First-principles data

compound	functional	total net Bader charge summed over the adsorbate atoms [e]	ΔΦ$_{ads}$ at an area of 1.59 nm² per adsorbate [eV]	wavenumber of the stiffest harmonic adsorbate mode [cm⁻¹]
cyclo[C(C(C)(CH$_3$))CHCHC(CH$_2$)CHCH]* on Ru(0001)	rev-vdW-DF2	-0.90	-0.84	3080